First-principles data

Calculations on Co1 Fe1 Mn8 Zn2 in I4/mmm with PET-OMat-S (machine-learned potential) (remark: not the ground state) yield a Voigt–Reuss–Hill shear modulus of 64.49 GPa, an E_Hill of 161.4 GPa, an elastic constant C11 of 149.1 GPa, an elastic constant C12 of 77.17 GPa, an elastic constant C13 of 90.31 GPa and an elastic constant C33 of 163.5 GPa.
Calculations on Au1 Rb1 Se2 Te1 in C2/c (at the lattice parameters of CsAuTeSe2) with DFT-r2SCAN yield a Voigt–Reuss–Hill shear modulus of 4.07 GPa, an E_Hill of 10.43 GPa, a Poisson's ratio ν_H in the Hill approximation of 0.282, a longitudinal wave speed c_L in a polycrystal of 1.585 km s⁻¹ and an aggregate shear-wave velocity V_S of 0.873 km s⁻¹.
Calculations on C3 In3 Sc1 in P63/mmc with DFT-r2SCAN yield a Voigt–Reuss–Hill shear modulus of 74.46 GPa, an E_Hill of 186.3 GPa, an elastic constant C11 of 258.1 GPa, an elastic constant C12 of 114.7 GPa and an elastic constant C13 of 57.85 GPa.
With DFT-r2SCAN, we obtain for MgIrF6 in R-3 a Voigt–Reuss–Hill shear modulus of 28.53 GPa, an E_Hill of 66.07 GPa, an elastic constant C11 of 59.46 GPa, an elastic constant C12 of -2.67 GPa, an elastic constant C13 of 30.49 GPa and an elastic constant C33 of 88.83 GPa.
Calculations on Au1 Co1 Ni2 Pd4 in P4mm with EAM (force field) yield a Voigt–Reuss–Hill shear modulus of 48.23 GPa, an E_Hill of 132.2 GPa, an elastic constant C11 of 245.9 GPa, an elastic constant C12 of 113.6 GPa, an elastic constant C13 of 155.3 GPa and an elastic constant C33 of 194.5 GPa.
With AM05, we obtain for F6 Li1 Pt1 Rb1 in P312 a Voigt–Reuss–Hill shear modulus of 9.84 GPa, an E_Hill of 25.65 GPa, an elastic constant C11 of 34.45 GPa, an elastic constant C12 of 15.65 GPa and an elastic constant C13 of 15.08 GPa.
Calculations on Fe2 Mg1 Nb1 in Fm-3m with DFT-HSE06 (remark: doubtful: the cell is unstable against strain in DFT) yield a Voigt–Reuss–Hill shear modulus of 43.78 GPa, an E_Hill of 116.0 GPa, an elastic constant C11 of 140.0 GPa, an elastic constant C12 of 95.13 GPa, an elastic constant C44 of 68.33 GPa and a Poisson's ratio ν_H in the Hill approximation of 0.324.
Calculations on Ni7 Pt5 in P2 with MEAM (force field) yield a Voigt–Reuss–Hill shear modulus of 74.58 GPa, an E_Hill of 201.4 GPa, a Poisson's ratio ν_H in the Hill approximation of 0.350, a longitudinal wave speed c_L in a polycrystal of 4.637 km s⁻¹, an aggregate shear-wave velocity V_S of 2.226 km s⁻¹ and a θ_D from elastic constants of 319.0 K.